{"formula": "Ag2Nb5", "sg": "No. 139", "case": "+2.4% isotropic strain within the (110) plane", "xc": "DFT-PBEsol", "volume [Å³/atom]": 17.7}